Calculated properties

amorphous Si3N4 with surface densities of 4.3 NH2 and 4.3 NH per nm², reaction GeH4 → GeH3* + H* (with the H going to the surface's N, opening one of the surface's Si-N bonds), 1.16 nm² surface unit cell, gas-phase pressure of 10 Pa by transition-state theory on ωB97M-V//r²SCAN+rVV10 (remark: r2SCAN+rVV10 missed its lab check on sticking probabilities; its edge-sharing tetrahedra may be unusually reactive; one patch of a glass that a learned potential made; the product can fall back, so it assumes a further step that takes 1 s; the slab has a lower form) => base-10 logarithm of the per-site net rate in s⁻¹ at 150 °C, assuming no competing reactions -13.3, base-10 logarithm of the per-site net rate in s⁻¹ at 250 °C, assuming no competing reactions -12.9, base-10 logarithm of the per-site net rate in s⁻¹ at 350 °C, assuming no competing reactions -12.5, base-10 logarithm of the per-site net rate in s⁻¹ at 450 °C, assuming no competing reactions -12.3
amorphous WO3 with 4.1 OH/nm² (model of the native oxide on W), reaction SiMe2(NMe2)2 → SiMe2(NMe2)* + NMe2* (SiMe2(NMe2)2 = bis(dimethylamino)dimethylsilane), 1.46 nm² surface unit cell, gas-phase pressure of 10 Pa by transition-state theory on HSE06-D3(BJ)//r²SCAN+rVV10 (remark: r2SCAN+rVV10 missed its lab check on sticking probabilities; one patch of a glass that a learned potential made; the product can fall back, so it assumes a further step that takes 1 s; with estimated vibrations) => base-10 logarithm of the per-site net rate in s⁻¹ at 150 °C, assuming no competing reactions -2.4, base-10 logarithm of the per-site net rate in s⁻¹ at 250 °C, assuming no competing reactions -5.1, base-10 logarithm of the per-site net rate in s⁻¹ at 350 °C, assuming no competing reactions -6.9, base-10 logarithm of the per-site net rate in s⁻¹ at 450 °C, assuming no competing reactions -8.3
bare Cu(111), reaction [C6H6N]* + RuCp2 → C5H5* + [C6H6N]Ru(C5H5) (RuCp2 = bis(cyclopentadienyl)ruthenium) at a full inhibitor layer of aniline (bound by aniline → C6H6N* + ½ H2; 5.4 per nm²), less one molecule per cell,, 1.48 nm² cell, gas at 10 Pa by transition-state theory on rev-vdW-DF2//r²SCAN+rVV10 (remark: not checked against measurements; a higher saddle may lie on the way; a lower path may exist; an inhibitor lifts off the surface, over an unknown barrier; from a constrained structure, not a true saddle; with estimated vibrations) => base-10 logarithm of the per-site net rate in s⁻¹ at 150 °C, assuming no competing reactions -42.9, base-10 logarithm of the per-site net rate in s⁻¹ at 250 °C, assuming no competing reactions -34.7, base-10 logarithm of the per-site net rate in s⁻¹ at 350 °C, assuming no competing reactions -29.0
bare W(110), reaction Hf(NMe2)4 → Hf(NMe2)3* + NMe2* (Hf(NMe2)4 = tetrakis(dimethylamido)hafnium) at a full inhibitor layer of pyrrole (bound by pyrrole → C4H4N* + ½ H2; 4.7 per nm²), 1.48 nm² cell, gas at 10 Pa by transition-state theory on rev-vdW-DF2//r²SCAN+rVV10 (remark: not checked against measurements; from a constrained structure, not a true saddle; the final products' energy is unknown; with estimated vibrations) => base-10 logarithm of the per-site net rate in s⁻¹ at 150 °C, assuming no competing reactions -55.1, base-10 logarithm of the per-site net rate in s⁻¹ at 250 °C, assuming no competing reactions -45.9, base-10 logarithm of the per-site net rate in s⁻¹ at 350 °C, assuming no competing reactions -39.7
bare (0001) face of ruthenium, reaction [C5H9O2]* + HfCp(NMe2)3 → NMe2* + [C5H9O2]Hf(C5H5)(NMe2)2* (HfCp(NMe2)3 = (cyclopentadienyl)tris(dimethylamido)hafnium) at a full inhibitor layer of pivalic acid (bound by tBuCOOH → C5H9O2* + ½ H2; 3.8 per nm²), 1.57 nm² surface unit cell, gas-phase pressure of 10 Pa by transition-state theory on rev-vdW-DF2//r²SCAN+rVV10 (remark: not checked against measurements; from a constrained structure, not a true saddle; its electronic state is in doubt; the final products' energy is unknown; with estimated vibrations) => base-10 logarithm of the per-site net rate in s⁻¹ at 150 °C, assuming no competing reactions -54.6, base-10 logarithm of the per-site net rate in s⁻¹ at 250 °C, assuming no competing reactions -45.5, base-10 logarithm of the per-site net rate in s⁻¹ at 350 °C, assuming no competing reactions -39.3
amorphous TiO2 surface bearing 4.1 OH groups per nm², reaction [C2H3O2]* + MoO2Cl2 → Cl* + [C2H3O2]MoO2Cl* at a full inhibitor layer of acetic acid (bound by AcOH + OH* → C2H3O2* + H2O; 4.1 per nm²), less one molecule per cell,, 1.46 nm² surface unit cell, gas-phase pressure of 10 Pa by transition-state theory on optB88-vdW//r²SCAN+rVV10 (remark: not checked against measurements; from a constrained structure, not a true saddle; one patch of a glass that a learned potential made; the product can fall back, so it assumes a further step that takes 1 s; with estimated vibrations) => base-10 logarithm of the per-site net rate in s⁻¹ at 250 °C, assuming no competing reactions -7.6, base-10 logarithm of the per-site net rate in s⁻¹ at 400 °C, assuming no competing reactions -9.0, base-10 logarithm of the per-site net rate in s⁻¹ at 550 °C, assuming no competing reactions -9.9
amorphous SiO2 surface bearing 4.1 OH groups per nm², reaction O-[C3H9Si]* + Si2Cl6 → O-Si(SiCl3)Cl2* + [C3H9Si]Cl at a full inhibitor layer of (dimethylamino)trimethylsilane (bound by SiMe3(NMe2) + H* → SiC3H9* + C2H7N; 2.8 per nm²), 1.45 nm² surface unit cell, gas-phase pressure of 10 Pa by transition-state theory on ωB97M-V//r²SCAN+rVV10 (remark: not checked against measurements; an unconfirmed saddle; one patch of a glass that a learned potential made; the slab has a lower form; with estimated vibrations) => base-10 logarithm of the per-site net rate in s⁻¹ at 250 °C, assuming no competing reactions -15.4, base-10 logarithm of the per-site net rate in s⁻¹ at 400 °C, assuming no competing reactions -12.3, base-10 logarithm of the per-site net rate in s⁻¹ at 550 °C, assuming no competing reactions -10.4
bare (110) face of molybdenum, reaction Ru(EtCp)2 → Ru(EtCp)* + EtCp* (Ru(EtCp)2 = bis(ethylcyclopentadienyl)ruthenium) at a full inhibitor layer of acetic acid (bound by AcOH → C2H3O* + O* + ½ H2; 3.9 per nm²), 1.54 nm² surface unit cell, gas-phase pressure of 10 Pa by transition-state theory on optB88-vdW//r²SCAN+rVV10 (remark: not checked against measurements; a product has no bond to the surface, and might desorb; from a constrained structure, not a true saddle; its electronic state is in doubt; the product can fall back, so it assumes a further step that takes 1 s; the top may be a constrained point on the way into the layer; with estimated vibrations) => base-10 logarithm of the per-site net rate in s⁻¹ at 150 °C, assuming no competing reactions -16.4, base-10 logarithm of the per-site net rate in s⁻¹ at 250 °C, assuming no competing reactions -13.6, base-10 logarithm of the per-site net rate in s⁻¹ at 350 °C, assuming no competing reactions -13.1